Computed values

[r2SCAN shifted to the HSE06 gap] Na2Ca2WO6 (C2/m): principal refractive index at 589 nm (axis nearly normal to the ab plane) = 1.84, index of refraction at 8° to the a-axis for a wavelength of 589 nm = 1.91, refractive index along the b axis at 589 nm = 1.94